Computed values

scalar-relativistic CCSD(T) predicts that the B + C system (two neutral atoms in free space) (state: lowest found, energy reference: free atoms) (remark: not checked against measurements) has an interaction potential at an internuclear distance of 0.05 Å of 6368.9 eV, an interaction potential at an internuclear distance of 0.07 Å of 4100.1 eV, an interaction potential at an internuclear distance of 0.1 Å of 2493.0 eV, an interaction potential at an internuclear distance of 0.125 Å of 1785.3 eV, an interaction potential at an internuclear distance of 0.15 Å of 1332.5 eV and an interaction potential at an internuclear distance of 0.2 Å of 797.0 eV.
scalar-relativistic MP2 gives an isolated pair of neutral Rb and W atoms (lowest electronic state found, relative to the separate atoms) (remark: not checked against measurements) an interaction potential at an internuclear distance of 0.6 Å of 1681.1 eV, an interaction potential at an internuclear distance of 0.7 Å of 951.2 eV, an interaction potential at an internuclear distance of 0.8 Å of 572.6 eV, an interaction potential at an internuclear distance of 0.9 Å of 356.1 eV and an interaction potential at an internuclear distance of 1 Å of 225.3 eV.
scalar-relativistic ωB97M-V predicts that the N + Al system (two neutral atoms in free space) (state: lowest found, energy reference: free atoms) (remark: not checked against measurements) has an interaction potential at an internuclear distance of 1.3 Å of 2.489 eV, an interaction potential at an internuclear distance of 1.4 Å of 0.141 eV and an interaction potential at an internuclear distance of 1.5 Å of -1.261 eV.
scalar-relativistic MP2 gives the N + Bi system (two neutral atoms in free space) (state: lowest found, energy reference: free atoms) (remark: not checked against measurements) an interaction potential at an internuclear distance of 0.3 Å of 3732.3 eV, an interaction potential at an internuclear distance of 0.35 Å of 2527.4 eV, an interaction potential at an internuclear distance of 0.4 Å of 1779.5 eV, an interaction potential at an internuclear distance of 0.45 Å of 1290.0 eV, an interaction potential at an internuclear distance of 0.5 Å of 953.2 eV and an interaction potential at an internuclear distance of 0.6 Å of 539.0 eV.
scalar-relativistic Hartree-Fock gives the S + Ir system (two neutral atoms in free space) (state: lowest found, energy reference: free atoms) (remark: not checked against measurements) an interaction potential at an internuclear distance of 0.7 Å of 561.0 eV, an interaction potential at an internuclear distance of 0.8 Å of 342.3 eV and an interaction potential at an internuclear distance of 0.9 Å of 209.5 eV.
scalar-relativistic Hartree-Fock predicts that an isolated pair of neutral Cu and Se atoms (lowest electronic state found, relative to the separate atoms) (remark: not checked against measurements) has an interaction potential at an internuclear distance of 0.6 Å of 866.2 eV, an interaction potential at an internuclear distance of 0.7 Å of 504.1 eV, an interaction potential at an internuclear distance of 0.8 Å of 293.0 eV, an interaction potential at an internuclear distance of 0.9 Å of 168.1 eV, an interaction potential at an internuclear distance of 1 Å of 99.60 eV and an interaction potential at an internuclear distance of 1.1 Å of 61.09 eV.
scalar-relativistic ωB97M-V predicts that the Sc + I system (two neutral atoms in free space) (state: lowest found, energy reference: free atoms) (remark: not checked against measurements) has an interaction potential at an internuclear distance of 0.25 Å of 11308.4 eV, an interaction potential at an internuclear distance of 0.3 Å of 7307.2 eV, an interaction potential at an internuclear distance of 0.35 Å of 4934.9 eV, an interaction potential at an internuclear distance of 0.4 Å of 3470.2 eV, an interaction potential at an internuclear distance of 0.45 Å of 2528.0 eV and an interaction potential at an internuclear distance of 0.5 Å of 1885.5 eV.
scalar-relativistic ωB97M-V gives the P + Re system (two neutral atoms in free space) (state: lowest found, energy reference: free atoms) (remark: not checked against measurements) an interaction potential at an internuclear distance of 0.6 Å of 863.7 eV, an interaction potential at an internuclear distance of 0.7 Å of 510.5 eV and an interaction potential at an internuclear distance of 0.8 Å of 314.2 eV.